Simulation summary

crystal	symmetry	case	functional	remark	result	observed
PbSnSe2	R-3m, rhombohedral	-	DFT (LDA)	doubtful: the k-points may have missed a band edge, or a crossing of bands	theoretical widest gap near the Fermi level 0.403 eV; theoretical gap between filled and empty levels 0.403 eV	-
Pt2Pd3Cu	P4/mmm	-	HISS	-	theoretical band gap 0.00 eV	-
Y4SbBi3	P2/c, monoclinic	-	MS2	doubtful: it includes the strain energy of another functional's geometry	energy of formation -1.05 eV/atom	-
Pb4O2SBr2	C2/m, monoclinic	freestanding sheet, layer count 1	HSE12+SOC	-	electron affinity 3.56 eV	-
CsRbLa2O4	P-6m2	Hf substituting for La, 1 in 8	DFT (PBEsol)	-	theoretical widest gap near the Fermi level 2.919 eV; theoretical gap between filled and empty levels 0.000 eV	-
TaMoSe4	Pm	-	HSE06+D3(BJ)	doubtful: it includes the strain energy of another functional's geometry	energy of formation -0.81 eV/atom	-
Cu2ZnSnS4	P-42c, tetragonal	In_Sn defect, 1/4 substitution	DFT (r2SCAN)	-	substitution energy -0.51 eV	-
Y3MnAl3Ge2	P-62m	(10-10) surface, 11.9 Å film	optB88-vdW	not the ground state; doubtful: it includes the strain energy of another functional's geometry	surface energy 1.43 J/m2	-
Ga8BiSe7	Aem2, orthorhombic	far configuration	r²SCAN+D3(BJ)-ATM	doubtful: the cell, or its vacuum, may be too small for this result	interaction energy of the pair (negative for attraction) -0.035 eV	-
SrZnO2	Cmcm, orthorhombic	-	hybrid DFT (HSE06)	-	energy of formation -2.15 eV/atom	-
Sr3Zn3Al	P-1, triclinic	neutral Zn_Sr defect (7-fold site), 28-site supercell	rev-vdW-DF2	-	density of states within about 0.4 eV of the Fermi level 0.672 states/eV per atom	-
CdO (110) surface	Pm-3n, cubic	8.8 Å slab	DFT (PBEsol)	-	theoretical smallest direct gap 0.857 eV	CdO (Fm-3m): smallest direct gap = 2.29 eV (polycrystal, optical, degenerate n-type, annealed at 1000 C, Burstein-shifted, photocurrent spectroscopy)
Zr2Ti2TeSe4S3	Pm, monoclinic	-	r²SCAN+rVV10	doubtful: it includes the strain energy of another functional's geometry	energy of formation -1.46 eV/atom	-
ordered GaTe0.5Se0.5	P-1, triclinic	Cd_Ga defect (site 3 of 4), 1/16 substitution	DFT (LDA)	-	theoretical gap between filled and empty levels 0.000 eV	-
CdClI	P21/m, monoclinic	-	PET-OMAD-S+D3(BJ) (machine-learned potential)	-	energy of formation -1.01 eV/atom	-
CsIF	I4/mmm, tetragonal	-	DFT (PBEsol)	-	energy of formation -1.90 eV/atom	-
Ni3InBi (11-20) surface	P-6m2, hexagonal	6.4 Å slab	DFT (r2SCAN)	-	work function 4.42 eV	-
B19 MoRh (001) surface	-	19.1 Å slab	optB88-vdW	-	density of states within about 0.2 eV of the Fermi level 0.860 states/eV per atom	-
RuNbO4	P-421m, tetragonal	F_O defect (next to 1 Nb and 2 Ru), 1/16 substitution	SevenNet-l3i5 (machine-learned potential)	-	substitution energy -0.54 eV	-
ZrIrCuAl (110) surface	F-43m, cubic	6.6 Å slab	DFT (PBEsol)	-	work function 4.02 eV	-
YRuP	P-62m, hexagonal	neutral H_i defect, 27-atom supercell, referenced to the pure elements	DFT (r2SCAN)	-	defect formation energy 0.23 eV	-
TaWMo3S10	Cm, monoclinic	freestanding sheet, 2L	r²SCAN+D3(BJ)	-	work function 5.94 eV	-
monoclinic LaTaO4	P21/c, monoclinic	C_O defect (site 4 of 4), 1/16 substitution	DFT (r2SCAN)	-	theoretical widest gap near the Fermi level 1.392 eV; theoretical gap between filled and empty levels 1.392 eV	-
ordered Hf0.5Ti4.5Ge3	P312, trigonal	neutral Hf_Ti defect (site 1 of 4), 32-site supercell	optB86b-vdW	-	density of states within about 0.4 eV of the Fermi level 0.759 states/eV per atom	-
Ba4AgGe	C2/c	(001) surface, 9.2 Å film	hybrid DFT (HSE06)	-	density of states within about 0.2 eV of the Fermi level 0.727 states/eV per atom	-
Ba5Nb4O15	P-3m1, trigonal	Ir_Nb defect (6-fold site), 1/4 substitution	PBEsol0	-	net spin moment of the cell 2 μB	-
Ti3B4	C2/m, monoclinic	Cd_Ti defect (7-fold site), 1/15 substitution	DFT (r2SCAN)	-	density of states within about 0.4 eV of the Fermi level 0.346 states/eV per atom	-
LaScCu4	P6/mmm	-	DFT (r2SCAN)	-	lattice constant a 4.248 Å; lattice constant c 6.908 Å	-
La4As2TeS	Imma	neutral Te vacancy, 32-atom cell, from the pure elements	hybrid DFT (HSE06)	doubtful: it includes the strain energy of another functional's geometry	defect formation energy 4.09 eV	-
ilmenite-type ZnTiO3	-	Re_Zn defect, 1/8 substitution	WC	-	net spin moment of the cell 1 μB; largest spin moment on one atom 0.949 μB	-
MgIr2Sn2 (11-20) surface	P-3m1, trigonal	8.9 Å slab	r²SCAN+SOC	-	theoretical band gap 0.00 eV	-
V2Mo13 (010) surface	P-1, triclinic	12.7 Å slab	hybrid DFT (HSE06)	-	theoretical band gap 0.00 eV	-